## LaO<sub>6</sub>Pb<sub>2</sub>Ta (C2/m)
GW (G0W0@PBE) results
theoretical min. direct gap: 2.483 eV

## MgScSe₂I (I4̄m2, No. 119), at a pressure of 6 GPa
HSE03 results
theoretical min. direct gap: 2.485 eV